Simulation summary

HSE06 ΔSCF on r²SCAN+rVV10 geometries run on amorphous SiO2 with 4.1 OH per nm², Mo atom (in Cl3Mo; bonded to 3 Cl, and to 2 O of the surface) of the adsorbed product of the step O-H* + O-MoCl4* → (O)2MoCl3* + HCl (earlier: MoCl5 binds at O-H and loses Cl as HCl), coverage 0.69 per nm² (remark: not checked against measurements; one small patch, and a learned potential made the glass; the surface is metastable, as it has a lower form; the product may have lower forms; less sure, as electrons probably drifted into a level that the hole pulls down; about the mean of a spin-split line; functionals disagree widely; less sure for a transition metal in a compound) finished: core-level Mo 3d5/2 binding-energy shift (relative to Mo bonded to 6 C in gaseous hexacarbonylmolybdenum) = 4.65 eV
rev-vdW-DF2 run on bare Ge(100), with buckled dimers (p(2×2)), band of the Ge-Cl stretch of Cl bonded to Ge (one mode per cell) at the reacting site before the step MoO2Cl* → MoO2* + Cl* (earlier: MoO2Cl2 dissociates at its bond to Cl), 1.3 nm² cell finished: mean length of the stretching bonds = 2.219 Å
r2SCAN run on C interstitial defect in the vicinity of the nitrided SiO2/4H-SiC{0001} polar-face interface, 0.6 Å into the amorphous SiO2 from interface 2, the C face, (000-1), of 4H-SiC against nitrided SiO2, bonded to 2 C at charge +2, bonded to 1 C + 3 Si at charge -2 (remark: one site in one model; includes a wider rearrangement of the stack; its rebonding leaves an atom further out short of a bond; the defect moves or rebonds away from this site; not converged with the cell's size; its depth differs with its charge; the same calculation in HSE06 missed its lab check) finished: effective correlation energy U (charge +1) = 2.68 eV, effective correlation energy U (charge 0) = 2.48 eV, effective correlation energy U (charge -1) = 0.49 eV
optB88-vdW//rev-vdW-DF2 run on HCOOH adsorbed on the Rh(211) surface with 1.7 preadsorbed EtCp ligands per nm², 1.78 nm² of surface per periodic cell (remark: the same calculation in rev-vdW-DF2 missed its lab check on clean surfaces; the clean surface's cell may differ in width) finished: change in adsorption energy from the clean surface (positive if weaker) = -0.03 eV
HSE06 run on 3C-SiC in F-43m, Ag on Si's site, 3C polytype, charge 0, spin 3/2, about Td symmetry, nucleus: Si with 4 C at 1.88 to 1.89 Å, 5.34 Å from the atom with the most spin, mean of 12 alike (remark: the isotropic part lacks core polarization) finished: isotropic ²⁹Si hyperfine coupling a = 0.69 MHz, axial ²⁹Si hyperfine coupling b (A∥ = a + 2b) = -0.13 MHz
RPBE on rescaled r²SCAN geometries run on Pt2Si in I4/mmm, freestanding 0.81 nm thick membrane with (112) surface orientation, made, 4-layer slab (remark: not checked against measurements) finished: excess energy over the bulk crystal (0 K) = 0.288 eV/atom, excess energy per nominal surface area (0 K) = 1.19 J/m²
rev-vdW-DF2 run on SiH3Cl* → SiH3* + Cl* on Co/Si-terminated CoSi(100) with 1.9 Cp/nm² preadsorbed, 1.56 nm² of surface per periodic cell (remark: the barrier may be too high, as the path starts above the reactants' lowest state) finished: Si-Cl distance in the transition state (breaking bond) = 2.88 Å, magnitude of the transition state's imaginary frequency (rigid slab) = 26 cm-1, net Bader charge on the adsorbate in the transition state = -0.48 e, zero-point correction to the forward barrier = -0.01 eV
r2SCAN run on excess chlorine atom in a-W2N, single supercell, lowest-energy position, d(W) = 2.37, 2.46, 2.60, 2.69 Å (remark: a most stable site has a host atom moved to another place, and a lower one may have been missed; a learned potential made the glass) finished: vibrational frequency of Cl in the fixed host (lowest of three modes) = 248 cm⁻¹, vibrational frequency of Cl in the fixed host (middle of three modes) = 290 cm⁻¹, vibrational frequency of Cl in the fixed host (highest of three modes) = 348 cm⁻¹
RPBE//rev-vdW-DF2 run on CH3CH2CH2CH(ads) → CH3CH2CH2C(ads) + H(ads) on the Ir(100) surface finished: activation barrier from the adsorbed reactant = 0.29 eV
r²SCAN+rVV10 run on freestanding (100)-oriented ZrO2 thin film 6 cation layers thick, cut from the ferroelectric orthorhombic Pca2_1 phase, spontaneous polarization along c, 1×2 cell, bare surfaces, co-doped with 1 La (on Zr) and 1 F (on O) per 51 Å², dopants in the outermost cation plane (remark: not checked against measurements; the doped film is only metastable) finished: mean change on doping in the bond vectors of cation layer 1 (counted from the face near the dopants) = 0.31 Å, mean change on doping in the bond vectors of cation layer 2 (counted from the face near the dopants) = 0.11 Å, mean change on doping in the bond vectors of cation layer 3 (counted from the face near the dopants) = 0.03 Å, mean change on doping in the bond vectors of cation layer 4 (counted from the face near the dopants) = 0.01 Å, mean change on doping in the bond vectors of cation layer 5 (counted from the face near the dopants) = 0.01 Å, mean change on doping in the bond vectors of cation layer 6 (counted from the face near the dopants) = 0.00 Å
PBE0-D3(BJ)/SMD//B3LYP-D4 run on H3O⁺-assisted hydrolysis of Si(OSiH3)2F–OSiH3 (a cluster mimicking SiO2) at the Si–O bond in water, associative pathway, 3 additional explicit waters, etchant concentration 1 mol/L (remark: this method missed its lab check; the change with temperature is unreliable; probably too high, as the hydronium must stay beside the bond) finished: log10 of the Eyring rate per bond in s⁻¹ (80 °C, 1 mol/L of etchant) = -2.3, log10 of the Eyring rate per bond in s⁻¹ (160 °C, 1 mol/L of etchant) = -1.5
HSE06 run on cubic GaP, ruthenium-on-gallium substitution, charge -1, spin 1, about C3v symmetry, nucleus: P with 1 Ru at 2.27 Å and 3 Ga at 2.36 to 2.37 Å, 2.27 Å from the atom with the most spin (remark: the ground state is unsure; the isotropic part lacks core polarization) finished: isotropic ³¹P hyperfine coupling a = -39.6 MHz, axial ³¹P hyperfine coupling b (A∥ = a + 2b) = -3.90 MHz
rev-vdW-DF2//r²SCAN+rVV10 run on otherwise clean GaN(10-10), reaction GaCl2* → GaCl* + Cl* (decomposition of an adsorbed fragment; the group's Cl moves to a surface N atom that is two bonds from its site, and its Ga atom bonds to a surface Ga atom that is three or more bonds from its site) at two bonded surface atoms (Ga-H and N-GaCl2), 1.32 nm² cell (remark: r2SCAN+rVV10 missed its lab check on barriers; a higher saddle may lie on the way; a spin crossing wasn't calculated; the surface rearranged as it relaxed) finished: activation barrier = 2.42 eV, reverse barrier = 0.30 eV
LAK on r²SCAN geometries run on a-In–Ga–Zn–O with cation ratio In:Ga:Zn = 1:1:2, In atom (bonded to 6 O; 3.40 Å from the defect) at interstitial H (charge -1; as a hydroxyl; nearest metals Zn at 2.4 Å, In at 2.6 Å, In at 2.7 Å, Ga at 2.9 Å and Zn at 2.9 Å) (remark: such values missed their lab check, which had only other elements; a learned potential made the glass; it may ionize in a larger cell; metals trap two of the electrons, and in HSE06 such forms are almost never as stable as charge +1; includes a lasting rearrangement of the glass; the sign means little, as η is near 1) finished: quadrupole coupling C_Q of ¹¹⁵In = 211 MHz
ωB97M-V/C-PCM//B3LYP-D4 run on OH⁻ attack on Si(SiH3)3–Cl (molecular model of silicon after a halogen etch) in water with rupture of the Si–Cl bond, reactants plus 2 explicit H2O, etchant conc. 1 M, direct non-adduct route (remark: this method missed its lab check; the change with temperature is unreliable; rough, as its top isn't a saddle) finished: log10 of the Eyring rate per bond in s⁻¹ (80 °C, 1 mol/L of etchant) = 6.6
PBEsol on rescaled r²SCAN geometries run on Ni2Si in Pnma, freestanding 0.92 nm thick membrane with (010) surface orientation, made, 5-layer slab (remark: not checked against measurements) finished: excess energy over the bulk crystal (0 K) = 0.328 eV/atom, excess energy per nominal surface area (0 K) = 2.29 J/m²